| compound | symmetry | case | theory | result |
|---|---|---|---|---|
| Sb2TeSe2 | R3m | - | Boltzmann equation in r2SCAN+rVV10 | mean width of the phonons, as a share of their frequency, at 300 K by the Boltzmann equation in r2SCAN 8.22 % |
| Ag6Pb3ZnFe2S12 | I-4, no. 82 | - | Boltzmann equation in r2SCAN | mean width of the phonons, as a share of their frequency, at 300 K by the Boltzmann equation in r2SCAN 4.92 % |
| Hg2CdTe3 | Imm2, no. 44 | temperature: 300 | Boltzmann equation in r2SCAN+rVV10 | mean width of the phonons, as a share of their frequency, at 300 K by the Boltzmann equation in r2SCAN 6.53 %; share of the lattice thermal conductivity that is tunnelling between modes at 300 K by the Boltzmann equation in r2SCAN 12.16 % |
| Sc2SiSe | I4_1/amd, no. 141 | temperature: 300, grain: 20 | Boltzmann equation in r2SCAN+rVV10 | mean width of the phonons, as a share of their frequency, at 300 K by the Boltzmann equation in r2SCAN 0.50 %; share of the lattice thermal conductivity that is tunnelling between modes at 300 K by the Boltzmann equation in r2SCAN 1.75 % |